Simulation summary

We ran HISS + transition-state theory with r2SCAN prefactors on H interstitial in amorphous SnO2 (156-atom sample no. 1) (remark: a learned potential made the glass; the activation energy is too high, to judge by measurements on In-Ga-Zn oxides) and found that its activation energy for defect diffusion (charge +1, 100–400 °C) is 1.23 eV and its base-10 logarithm of the diffusivity prefactor D0 in cm²/s in the +1 charge state, 100–400 °C is -2.0.
When interstitial hydrogen in amorphous indium magnesium oxide (In:Mg = 5:1) (145-atom sample no. 6) is calculated with HSE06 (relaxed in HSE06) + transition-state theory with r2SCAN prefactors (remark: a learned potential made the glass; the activation energy is too high, to judge by measurements on In-Ga-Zn oxides), the activation energy for defect diffusion (charge +1, 100–400 °C) is 1.54 eV and the base-10 logarithm of the diffusivity prefactor D0 in cm²/s in the +1 charge state, 100–400 °C is -1.2.
We ran HSE06 + transition-state theory with r2SCAN prefactors on interstitial hydrogen in amorphous indium tin oxide (In:Sn = 5:1) (155-atom sample no. 2) (remark: a learned potential made the glass; the activation energy is too high, to judge by measurements on In-Ga-Zn oxides) and found that its activation energy for defect diffusion (charge +1, 100–400 °C) is 1.38 eV and its base-10 logarithm of the diffusivity prefactor D0 in cm²/s in the +1 charge state, 100–400 °C is -2.0.
When interstitial hydrogen in amorphous indium tungsten oxide (In:W = 14:1) (mean over samples) is calculated with r2SCAN + transition-state theory (remark: a learned potential made the glass; the activation energy is too high, to judge by measurements on In-Ga-Zn oxides), the activation energy for defect diffusion (charge +1, 100–400 °C) is 1.22 eV.
We ran r2SCAN + transition-state theory on H interstitial in amorphous In-W-Zn-O (In:W:Zn = 3:1:2) (155-atom sample no. 4) (remark: a learned potential made the glass; the activation energy is too high, to judge by measurements on In-Ga-Zn oxides) and found that its activation energy for defect diffusion (charge +1, 100–400 °C) is 1.49 eV and its base-10 logarithm of the diffusivity prefactor D0 in cm²/s in the +1 charge state, 100–400 °C is -2.1.
We ran HISS + transition-state theory with r2SCAN prefactors on interstitial hydrogen in amorphous indium silicon oxide (In:Si = 14:1) (152-atom sample no. 6) (remark: a learned potential made the glass; the activation energy is too high, to judge by measurements on In-Ga-Zn oxides) and found that its activation energy for defect diffusion (charge +1, 100–400 °C) is 1.53 eV and its base-10 logarithm of the diffusivity prefactor D0 in cm²/s in the +1 charge state, 100–400 °C is 0.0.
We ran HSE06 + transition-state theory with r2SCAN prefactors on O-vacancy defect in an a-Ga-Zn-O film composition of Ga:Zn = 5:1 (atomic) (174-atom sample no. 4) (remark: a learned potential made the glass; not checked against measurements; corrected for the glass's own relaxation) and found that its activation energy for defect diffusion (charge +2, 100–400 °C) is 1.62 eV.
We ran HSE06 + transition-state theory with r2SCAN prefactors on H interstitial in amorphous In-Ga-Zn-O (In:Ga:Zn = 1:1:4) (156-atom sample no. 2) (remark: a learned potential made the glass; the activation energy is too high, to judge by measurements) and found that its activation energy for defect diffusion (charge +1, 100–400 °C) is 1.15 eV and its base-10 logarithm of the diffusivity prefactor D0 in cm²/s in the +1 charge state, 100–400 °C is -1.5.
We ran HISS + transition-state theory with r2SCAN prefactors on O-vacancy defect in an a-In-Ga-O film composition of In:Ga = 1:2 (atomic) (180-atom sample no. 3) (remark: a learned potential made the glass; not checked against measurements) and found that its activation energy for defect diffusion (charge +2, 100–400 °C) is 1.50 eV and its base-10 logarithm of the diffusivity prefactor D0 in cm²/s in the +2 charge state, 100–400 °C is 0.8.
When interstitial H in amorphous In-Sn-Zn oxide (In:Sn:Zn = 1:1:1) (150-atom sample no. 1) is calculated with r2SCAN + transition-state theory (remark: a learned potential made the glass; the activation energy is too high, to judge by measurements on In-Ga-Zn oxides), the activation energy for defect diffusion (charge +1, 100–400 °C) is 1.38 eV and the base-10 logarithm of the diffusivity prefactor D0 in cm²/s in the +1 charge state, 100–400 °C is -2.3.
When interstitial hydrogen in amorphous tin zinc oxide (Sn:Zn = 1:2) (154-atom sample no. 3) is calculated with HSE06 (relaxed in HSE06) + transition-state theory with r2SCAN prefactors (remark: a learned potential made the glass; the activation energy is too high, to judge by measurements on In-Ga-Zn oxides), the activation energy for defect diffusion (charge +1, 100–400 °C) is 1.17 eV and the base-10 logarithm of the diffusivity prefactor D0 in cm²/s in the +1 charge state, 100–400 °C is -1.5.
When V_O defect in amorphous In-Ga-Zn oxide, In/Ga/Zn = 1/1/2 (162-atom sample no. 4) is calculated with HSE06 (relaxed in HSE06) + transition-state theory with r2SCAN prefactors (remark: a learned potential made the glass; not checked against measurements; corrected for the glass's own relaxation), the activation energy for defect diffusion (charge +2, 100–400 °C) is 1.17 eV and the base-10 logarithm of the diffusivity prefactor D0 in cm²/s in the +2 charge state, 100–400 °C is -2.1.